First-principles data

- ReWS4 (P-6m2), at 6 GPa: LDA DOS within ~0.2 eV of EF 0.489 states/eV per atom, maximum spin magnetic moment on a single atom 0.000 μ_B
- NbTaSe5 (P2/m): LDA (remark: doubtful: it includes the strain energy of another functional's geometry) ΔHf -0.35 eV atom⁻¹
- TiNbO4 (Pca21), -3.6% biaxial strain in the (100) plane: PBEsol DOS within ~0.4 eV of EF 0.510 states/eV per atom, DOS spin polarization near EF 28.42 %, maximum spin magnetic moment on a single atom 0.337 μ_B
- Zn4S3O (P3m1), +2% biaxial strain in the (0001) plane, other dimensions held: PBEsol mean nearest-neighbour distance 2.207 Å, minimum first-shell coordination distance d_min of Zn 1.960 Å, longest Zn–neighbour distance in the first coordination sphere 2.341 Å
- GeTiO4 (P312): HSEsol computed band gap 5.65 eV
- SnNiS3 (R3m): rev-vdW-DF2 DOS within ~0.2 eV of EF 0.497 states/eV per atom
- Be3CdF8 (C2/m): HSE06@PBE computed band gap 7.68 eV
- AlCuSSe (Cc): revPBE (remark: doubtful: it includes the strain energy of another functional's geometry) ΔHf -0.66 eV atom⁻¹
- rock-salt CsF (Fm-3m): revPBE+SOC computed min. direct gap 5.885 eV
- Al4Ni3Pt (Cmmm), +3% shear strain between [001] and [010]: MACE-MPA-0 (machine-learned potential) strain energy per atom 3.633 meV/atom, shearing stress 3.056 GPa
- Sn4SOSeTe (Pm): rev-vdW-DF2 (remark: doubtful: the gap is so narrow that the bands may be inverted) direction-averaged hole mass mh (harmonic mean) 0.421 m₀
- L1₁-ordered CuPt: PBE ΔHf -0.15 eV atom⁻¹